Simulation summary

Mn3Tl2Te6O18 in P-1
functional: PBE+U
lattice constant a: 5.400 Å
lattice constant b: 10.06 Å
lattice constant c: 10.08 Å

ThTi2O6 in C2/c
functional: r2SCAN
formation energy: -3.6 eV per atom
lab value: ThTi2O6 (monoclinic (thorutite), C2/m): formation enthalpy = -3095 kJ/mol (298 K)